PBEsol predicts that a neutral Ga interstitial in Ba2GaSi3 (space group Fmmm) (24-atom cell) has an electronic DOS in a window of about ±0.4 eV centered on the Fermi energy of 0.513 states/eV per atom.
HSE06 gives manganese incorporated on the iridium sublattice (11-fold site) in iridium silicide Ir<sub>3</sub>Si<sub>2</sub> (space group P-3m1) (on 1 of 18 sublattice sites) an electronic DOS in a window of about ±0.4 eV centered on the Fermi energy of 0.151 states/eV per atom, a degree of spin polarisation around E<sub>F</sub> of 1.35 %, a net spin magnetization integrated over the cell of 3.125 Bohr magnetons and a highest spin magnetic moment among all atomic sites of 3.707 Bohr magnetons.
HSE06 predicts that indium incorporated on the titanium sublattice in MAX-phase Ti<sub>2</sub>GaN (on 1 of 16 sublattice sites) has an electronic DOS in a window of about ±0.4 eV centered on the Fermi energy of 0.323 states/eV per atom.
r2SCAN predicts that Se substituting for S (site 1 of 8) in TaW2MoS8 (space group Cm) (1 in 32) has an electronic DOS in a window of about ±0.4 eV centered on the Fermi energy of 0.234 states/eV per atom.
HSE12s predicts that ZrTa2AlC2 (space group P63/mmc) has an electronic DOS in a window of about ±0.4 eV centered on the Fermi energy of 0.243 states/eV per atom.
PBEsol gives a neutral N vacancy in Ca2N (space group R-3m) (36-atom cell) an electronic DOS in a window of about ±0.4 eV centered on the Fermi energy of 0.363 states/eV per atom.
r2SCAN gives a zinc-for-indium substitution in copper indium manganese selenide Cu2InMnSe4 (space group #121) (substituted fraction x = 1/4) an electronic DOS in a window of about ±0.4 eV centered on the Fermi energy of 0.413 states/eV per atom, a degree of spin polarisation around E<sub>F</sub> of 59.07 %, a net spin magnetization integrated over the cell of 15 Bohr magnetons and a highest spin magnetic moment among all atomic sites of 4.215 Bohr magnetons.
HSE06 predicts that the molybdenum aluminum carbide Mo<sub>2</sub>AlC (space group R3m) has an electronic DOS in a window of about ±0.4 eV centered on the Fermi energy of 0.412 states/eV per atom.